Simulation summary

Calculations on an O atom (bonded to 1 In and 2 Ga; 3.57 Å from the defect) at an O vacancy holding one H (charge +1; as H on metal; the missing O was bonded to 1 In and 2 Ga; nearest metals Ga at 1.5 Å, Ga at 2.0 Å, In at 2.5 Å, In at 3.2 Å and Ga at 3.6 Å) in a-InGaZnO$_4$ obtained at a quenching rate of 3 K ps⁻¹ with LAK on r2SCAN geometries (remark: such values missed their lab check; a learned potential made the glass; includes a lasting rearrangement of the glass) yield an electric quadrupole coupling constant C_Q of the O-17 nucleus of 4.41 MHz.